DFT results

When a neutral missing Tl atom (v_{Tl}) in Rb2KTlI4 (P2/m) (32-site supercell) is calculated with LDA, the total spin moment per cell is 0.992 Bohr magnetons and the highest spin magnetic moment among all atomic sites is 0.091 Bohr magnetons.
When a neutral B-on-Al antisite (B_{Al}) in GaAlBN3 (Cc) (36-atom host supercell, chemical potentials taken from the elemental phases) is calculated with HSE06, the formation energy E_f is 1.65 eV.
When VSe5 (Cmcm) is calculated with r2SCAN+SOC, the calculated energy gap is 0.00 eV.
We ran MACE-MPA-0 (machine-learned potential) on MgHg2Zn2Se5 (I-4m2) and found that its Voigt–Reuss–Hill shear modulus is 17.24 GPa, its Young's modulus (Voigt–Reuss–Hill average) is 46.02 GPa, its C11 is 75.18 GPa, its C12 is 23.11 GPa, its C13 is 40.01 GPa and its C33 is 61.06 GPa.
When MgHf2Pt4Zn(10-10) (R-3m) (film 6.5 angstroms in thickness) is calculated with r2SCAN, the E_surf is 1.65 J/m2.
When Cs3KAu4 (Im-3m) is calculated with MS2, the formation energy per atom is -0.07 eV/atom.
We ran PBEsol on Ti4CoAg(101) (P4/mmm) (film 11.3 angstroms in thickness) and found that its E_surf is 2.24 J/m2.
We ran B3PW91 on Ga8As5Sb3 (P-4) and found that its calculated largest gap near EF is 1.129 eV and its calculated HOMO-LUMO gap is 1.129 eV.
When CaB2N4H16 (C2/m) is calculated with HSE06+D3(BJ), the calculated largest gap near EF is 7.156 eV and the calculated HOMO-LUMO gap is 7.156 eV.
We ran PET-OMat-S (machine-learned potential) on Co2AlGe2(0001) (P-3m1) (film 14.1 angstroms in thickness) and found that its E_surf is 0.96 J/m2.
We ran PBEsol on Ru2PtAl3 (P4/mmm) (remark: without LO-TO splitting) and found that its highest-frequency Γ mode without LO–TO splitting is 357 cm⁻¹.
We ran r2SCAN+D3(BJ)-ATM on Sn replacing Nb (Sn_{Nb}) in barium aluminum niobate (Fm-3m) (substitution level 1/4) (remark: doubtful) and found that its total spin moment per cell is 0.000 Bohr magnetons and its highest spin magnetic moment among all atomic sites is 0.000 Bohr magnetons.